At the r2SCAN level, an O atom (bonded to 2 In and 1 Zn; 2.76 Å from the defect) at an O vacancy (charge +2; the missing O was bonded to 2 In and 1 Ga; nearest metals In at 2.6 Å, In at 2.6 Å, Zn at 2.8 Å, In at 2.9 Å and Ga at 3.1 Å) in a-InGaZnO$_{4}$ model prepared by cooling at 270 K/ps (remark: such values missed their lab check; a learned potential made the glass) shows a ¹⁷O quadrupole coupling C_Q (eQV_zz/h) of 5.97 MHz and a quadrupolar asymmetry parameter η$_{Q}$ of 0.43.